| crystal | case | functional | remark | result |
|---|---|---|---|---|
| non-crystalline SiO₂ with 4.1 surface OH per nm² | reaction O-H* + O-GeF3* → (O)2GeF2* + HF (later ligand exchange; following O-H* + GeF4 → O-GeF3* + HF; the grafted Ge is bonded to one O and one OH of the surface), 1.45 nm² surface cell | r²SCAN+rVV10 | one patch of a glass that a learned potential made | ZPE correction to E_a -0.10 eV; ZPE correction to the reaction energy, with separated products as the final state -0.10 eV |
| β-Si3N4(0001) with 6.0 NH2 and 6.0 NH per nm² | reaction N-H* + TiCp(NMe2)3 → N-Ti(C5H5)(NMe2)2* + HNMe2 (first ligand exchange), 1.50 nm² cell | r²SCAN+rVV10 | - | ΔE_ZPE for the forward barrier from the adsorbed state -0.05 eV; zero-point correction to E_TS − E(separated reactants) -0.05 eV; ΔE_ZPE for reactant adsorption before reaction 0.01 eV; zero-point energy correction to the reaction energy (separated reactants to separated products) -0.03 eV |
| clean (101̄0) surface of AlN | reaction SiH4(g) → SiH3* + H* (dissociative adsorption; SiH3 goes to the Al atom and H to the N atom) at two top atoms that face each other across a trough (bare Al and bare N), 1.23 nm² surface cell | r²SCAN+rVV10 | - | zero-point correction to E_a from the adsorbed state -0.09 eV; zero-point vibrational contribution to the energy of the activated complex, relative to the separated reactants -0.04 eV; ΔE_ZPE of adsorption, prior to reaction 0.05 eV; change in the product's energy relative to the separated reactants on including ZPE 0.11 eV |
| (2×1)-reconstructed Ge(100) surface with each dimer atom capped by a single Br | etch step (*Ge)GeBr3 + HBr(g) → *GeH + GeBr4(g) (HBr breaking the last Ge-Ge back bond; once the site has reacted with 2 Br2), 1.28 nm² surface cell | r²SCAN+rVV10 | includes the strain of a crowded layer; other bonds change too; the saddle covers only a later part of the step | zero-point correction to the activation barrier (from the start of the path) -0.06 eV; zero-point energy difference, transition state minus isolated reactants -0.04 eV |
| α-Al₂O₃(0001), hydroxylated, 15.3 bridging OH groups/nm² | reaction O-H* + VCl4 → O-VCl3* + HCl (first ligand exchange), 1.37 nm² surface cell | r²SCAN+rVV10 | other bonds change too | zero-point correction to E_a from the adsorbed state -0.17 eV; zero-point vibrational contribution to the energy of the activated complex, relative to the separated reactants -0.16 eV; ΔE_ZPE of adsorption, prior to reaction 0.01 eV; zero-point energy correction to the reaction energy from the separated reactants to the separated products -0.14 eV |
| diamond(100)-(2×1), with one H on each dimer atom | etch step (*C)2(*CH)CH + HCl(g) → (*C)2(*CH)CCl + H2(g) (HCl replacing H), 1.01 nm² surface cell | r²SCAN+rVV10 | - | ZPE(TS) − ZPE(adsorbed reactant) -0.17 eV; zero-point energy difference, transition state minus isolated reactants -0.16 eV; ΔZPE_ads (before reaction) 0.01 eV; zero-point energy correction to the reaction energy from separated reactants to separated products -0.19 eV |
| adsorbate-free β-Mo₂N(001) | etch step CH3F(g) → CH3 (on 1 Mo) + F (on 1 Mo) (CH3F breaking its C-F bond), 1.44 nm² surface cell | r²SCAN+rVV10 | its electronic state is in doubt; r2SCAN+rVV10's magnetism here may be an artefact; the surface is metastable, as it has a lower form | zero-point vibrational energy correction to the barrier from the adsorbed state -0.13 eV; zero-point contribution to the energy of the transition state above the separated reactants -0.08 eV; zero-point vibrational energy correction to the adsorption energy before reaction 0.05 eV |
| Al(111) clean surface | reaction Cu(acac)2 → Cu(acac)* + acac* (dissociative adsorption), 1.10 nm² surface cell | r²SCAN+rVV10 | crowded by its periodic images; the saddle covers only a later part of the step | zero-point correction to the activation barrier, from the start of the path -0.01 eV; zero-point vibrational contribution to the energy of the activated complex, relative to the separated reactants -0.04 eV |